DFT results

Task: estimate the r²SCAN+rVV10 result for a surface Ge atom (bonded to H and 2 Ge, and to O of the adsorbate; level with the adsorbate-free surface's top heavy atom) beside reacted RuO4 (split into GeHO3Ru (with GeH from the slab, on Ge) and O (on Ge)) on Ge(100)-(2×1), with one H on each dimer atom (coverage 0.78 per nm²) (remark: other products may be lower).
Answer: length of the Ge–H bond 1.55 Å, Ge-Ge bond length (min) 2.41 Å, longest Ge–Ge bond 2.44 Å and Ge–O(ads) bond length 1.79 Å

Q: What does r²SCAN+rVV10 give for a surface Ge atom (bonded to H and 3 Ge; 2.8 Å below the adsorbate-free surface's top heavy atom) beside reacted F2 (split into 2 × F (on Si)) on Si0.5Ge0.5(100) with OH and H coadsorbed at the Si and Ge sites, respectively, of every dimer, on alternate sides of the row (areal coverage of 0.82 per square nanometer) (remark: one random arrangement of the alloy; other products may be lower)?
A: The length of the Ge–H bond is 1.52 Å, the Ge-Ge bond length (min) is 2.41 Å and the longest Ge–Ge bond is 2.42 Å.